Simulation summary

PET-MAD-S 1.6 (machine-learned potential) run on Bi2 Ga1 Hf3 Zr3 in P6̄2m (remark: without LO-TO splitting) finished: highest Γ-point phonon frequency = 262 cm⁻¹
r2SCAN+SOC run on Cu2ZnSnS4 in I-4, Ti substituting for Sn, 1 in 5 finished: calculated width of the largest electronic gap close to E_F = 0.798 eV, calculated highest occupied to lowest unoccupied eigenvalue gap = 0.798 eV
rMS-RPBEl run on As6 Mn4 S3 in R3m, P-on-As substitution (site 2 of 4), 1 in 12 (remark: doubtful: it includes the strain energy of another functional's geometry) finished: substitutional energy = -0.2 eV
PET-OMat-S (machine-learned potential) run on Nb4VMn5 in P4/mmm finished: elastic stiffness coefficient c44 = 65.56 GPa, Voigt-Reuss-Hill Poisson ratio ν_VRH = 0.314, longitudinal sound velocity v_l (polycrystalline) = 6.261 km s⁻¹, transverse acoustic velocity v_T in polycrystalline form = 3.260 km s⁻¹, Debye temperature derived from elastic moduli = 450.7 K
AM05 run on Ti5VN3 in Cmmm finished: D(E) averaged from about 0.4 eV below to about 0.4 eV above E_F = 0.547 states/eV per atom
r2SCAN meta-GGA run on CaRhSi in P4/nmm, (100) surface, 14.3 Å film finished: calculated E_g = 0.0 eV
DFT (PBEsol) run on Cu1 F6 Pb1 in R3̄ finished: volume per atom = 15 Å³/atom
DFT-LDA run on C1 Hg1 N2 in P2₁/c, Bi-on-Hg substitution, 1 in 8 finished: calculated width of the largest electronic gap close to E_F = 0.653 eV, calculated highest occupied to lowest unoccupied eigenvalue gap = 0.000 eV
DFT (PBEsol) run on B-Ta₂O₅ in C2/c, (0 0 1)-oriented surface, 5.4 Å film finished: specific surface energy = 1.7 J m-2
r2SCAN meta-GGA run on Au1 Cu1 Ga1 Sc1 in F4̄3m, (1 1 0)-oriented surface, 6.7 Å film finished: average nearest-neighbor distance ⟨d_NN⟩ = 2.665 Å, z_max − z_min of the slab's atomic positions = 4.735 Å, separation of the closest pair of atoms = 2.599 Å
vdW-DF-cx run on F1 La1 S1 in P6̄m2, (112̄0)-oriented surface, 16.4 Å film finished: valence band maximum below the vacuum level = 5.2 eV
DFT (PBEsol) run on C3 Co1 S6 Ta6 in C2/m, neutral S monovacancy (site 2 of 2), 32-atom cell, from the pure elements finished: E_form = 2.5 eV
DFT-LDA run on ordered Ba₂.₅Ca₀.₅Mg₂ in P4/mmm, (1 0 1)-oriented surface, 8.4 Å film finished: work function Φ = 1.3 eV
HSE03 run on Zr4TiIn3 in I4/mmm, (100) surface, 10.8 Å film (remark: doubtful: it includes the strain energy of another functional's geometry) finished: specific surface energy = 1.5 J m-2
HISS run on P1 Se2 Ti2 in R3̄m, ultrathin sheet, 3 layers finished: calculated E_g = 0.0 eV
HSE06 hybrid DFT run on Ga2 In2 La3 in C2/m, (0 1 0)-oriented surface, 10.4 Å film finished: calculated E_g = 0.0 eV